Task: estimate the r²SCAN result for HgBeS<sub>2</sub> in Pmn2<sub>1</sub>, orthorhombic.
Answer: electric field gradient V<sub>zz</sub> at Hg -11.2 ×10²¹ V/m², Hg quadrupolar asymmetry parameter η<sub>Q</sub> 0.72, Hg quadrupolar coupling magnitude 105 MHz and highest Hg NQR frequency 56.8 MHz